Calculated properties

According to BEEF-vdW, rhombohedral SrZnC₂O₆ (R3̄) (+0.75% equibiaxial strain in (101̄0)) has a calculated band gap of 3.89 eV.
At the r2SCAN level, orthorhombic ordered Ba₂Sb₀.₅P₀.₅ (Cmcm) shows a calculated band gap of 0.00 eV.